Q: What does r²SCAN+rVV10 give for a wurtzite ZnO (0001) slab model (space group P63mc, 6 cation layers, no substrate) (2×2 cell, with 2 × (F⁻ added on the positive face and H⁺ added on the negative face) per 36 Å² cell) (remark: the same calculation in HSE06 missed its lab check; sensitive to the arrangement of H; the k-mesh can miss a band edge)?
A: The bulk-referenced ionization potential of the positively polarized surface is 6.93 eV and the bulk-based ionization potential (IP) of the negative polar face is 4.84 eV.

Task: estimate the HSE06 result for Au on Si's site next to Te on Si's site in diamond cubic Si [Fd-3m] (net spin 1 μB at charge 0 and 0 μB at charge -1) (remark: the carrier changes its orbital on the way; such barriers missed their lab check, and real ones can be far lower).
Answer: ΔEb for electron capture, q = 0 (classical, from potential energy curves along the configuration coordinate) 0.02 eV, activation barrier for capture of an electron at charge 0, Marcus model 0.01 eV and activation barrier for capture of a hole at charge -1, Marcus model 1.03 eV